Calculated properties

Task: estimate the r²SCAN+rVV10 with HSE06 band edges result for Fm-3m MgO(100) on P4/nmm LaOBr(001), fit 2.
Answer: Ev(film) - Ev(substrate) 1.45 eV and Ec(film) - Ec(substrate) 3.11 eV

Q: What does r²SCAN+rVV10 with HSE06 band edges give for MgSe2(100) with a SrTiO3(100) overlayer?
A: The Ev(film) - Ev(substrate) is -1.63 eV and the Ec(film) - Ec(substrate) is -0.958 eV.

Task: estimate the r²SCAN+rVV10 with HSE06 band edges result for Cm B4C(010) on I-42d CuPN2(101).
Answer: Ev(film) - Ev(substrate) -0.104 eV and Ec(film) - Ec(substrate) 0.391 eV

Task: estimate the r²SCAN+rVV10 with HSE06 band edges result for Ge(110) with a hexagonal Si3N4(10-10) overlayer.
Answer: Ev(film) - Ev(substrate) -2.14 eV and Ec(film) - Ec(substrate) 2.98 eV